Simulation summary

PBE+U run on CuAg3SO (R3m) finished: mean electron effective mass = 0.40 electron masses
r²SCAN run on K2NiF4-type Sr2MnO4, (001) surface, thickness t = 6.3 Å (remark: not the ground state; doubtful: it includes the strain energy of another functional's geometry) finished: surface energy = 0.68 J/m²
r²SCAN run on intermetallic MnCoAlIn (Imma) finished: calculated band gap = 0.00 eV
RPBE run on WGeSi (I4mm), (110) surface, 7.0 Å film finished: density of states within about 0.2 eV of the Fermi level = 0.636 states/eV per atom
GGA-PBEsol run on GeS, Cl_S center in a sheet, 1/16 substitution (remark: doubtful: it includes the strain energy of another functional's geometry) finished: substitution energy = 0.52 eV
GGA-PBE run on cadmium scandium sulfide CdSc2S4 (I-4) finished: lattice constant a = 5.794 Å, lattice constant c = 11.48 Å
PW91 run on CuAl2-type AgIn2, (101) surface, thickness t = 13.4 Å (remark: doubtful) finished: density of states within about 0.2 eV of the Fermi level = 0.429 states/eV per atom
r²SCAN run on intermetallic Cu3Sn (P6_3/mmc), (0001) surface, thickness t = 6.4 Å finished: surface energy = 1.06 J/m²
SevenNet-0 (machine-learned potential) run on tin oxide SnO2 (P3_121), (0001) surface, thickness t = 12.8 Å finished: surface energy = 0.34 J/m²
GGA-PBEsol run on bismuth iron oxide BiFeO3 (R3c), (11-20) surface, thickness t = 10.9 Å (remark: not the ground state; doubtful: the cells may differ in a second way, such as a distortion that only some of them made, so their differences needn't come from the stated change) finished: density of states within about 0.2 eV of the Fermi level = 0.509 states/eV per atom, spin polarisation near the Fermi level = -74.27 %, largest spin moment on one atom = 3.265 μB
r²SCAN run on intermetallic PtCu2 (P2_1/m) finished: volume = 13.0 Å³ per atom
GGA-PBE run on ordered Ge0.5Si0.5O2 (Cmmm), Al_Ge center, 1/4 substitution finished: lattice constant a = 6.097 Å, lattice constant b = 6.215 Å, lattice constant c = 2.793 Å, mean distance from the doped site to its 6 nearest neighbours = 1.896 Å, change in volume per atom = -0.535 %
GGA-PBE run on WMoS4, sheet, under +2% of biaxial strain in its plane finished: ionization potential = 5.72 eV
r2SCAN+rVV10 run on SiO2, (001) film, about 7 Å thick, with S for the outermost O finished: ionization potential = 7.36 eV
MACE-MPA-0 (machine-learned potential) run on ordered Sn0.25Si0.25Ge0.5 (P-4m2), Sn_i^{0} center, 32-atom supercell, elemental reference states finished: formation energy = 2.47 eV
r²SCAN run on copper cadmium tin oxide Cu2CdSnO4 (P312), Va_O^{0} center (3-fold site), 24-atom supercell, elemental reference states (remark: doubtful: it includes the strain energy of another functional's geometry) finished: formation energy = 3.69 eV
GGA-PBEsol run on BiSbSTe2, As substituting for Te (next to 3 Sb) in a sheet, 12.5% As finished: height between the outermost atoms = 6.985 Å, mean distance from the doped site to its 3 nearest neighbours = 2.730 Å, change in area per atom = -1.952 %
HSE06@PBE run on zirconium oxide ZrO2, (100) film, ~8 Å thick, outermost O replaced by Se (remark: doubtful: the cells may differ in a second way, such as a distortion that only some of them made, so their differences needn't come from the stated change) finished: calculated band gap = 3.03 eV
WC run on AlBNSb (R3m), Zn_Al center, doped with 25% zinc (remark: doubtful) finished: density of states within about 0.4 eV of the Fermi level = 0.109 states/eV per atom
GGA-PBE run on Y2Te2S, Va_Y^{0} center in a sheet, 35-atom supercell, elemental reference states finished: formation energy = 4.62 eV
GGA-PBEsol run on indium aluminum arsenide InAl5As6 (P3m1) finished: calculated band gap = 1.03 eV
GGA-PBEsol run on CV2, (10-10) film, about 10 Å thick, with Ta for the outermost V finished: mean distance to the nearest neighbour = 2.010 Å, height between the outermost atoms = 8.988 Å, distance from a replaced site to the nearest atom of the rest of the film = 2.064 Å
DFT-LDA run on WSTe (P-6m2), Va_S^{0} center, cell size N_atoms = 24 (remark: doubtful) finished: net spin moment of the cell = 0.127 μB, largest spin moment on one atom = 0.030 μB
GGA-PBE run on intermetallic NiCu2 (Fm-3m), (111) surface, thickness t = 19.0 Å finished: mean distance to the nearest neighbour = 2.361 Å, distance between the film's outermost nuclei = 16.88 Å, shortest distance between two atoms = 2.287 Å